We ran r2SCAN meta-GGA on LaYNi₁₀ (Pmmm) and found that its C44 is 58.4 GPa, its C55 is 71.7 GPa and its C66 is 72.2 GPa.

We ran r2SCAN meta-GGA on Ga(SO4)F (C2/c) and found that its C44 is 38.2 GPa, its C55 is 81.9 GPa, its C66 is 54.4 GPa, its C15 is -36.5 GPa, its C25 is 7.3 GPa and its C35 is 11.2 GPa.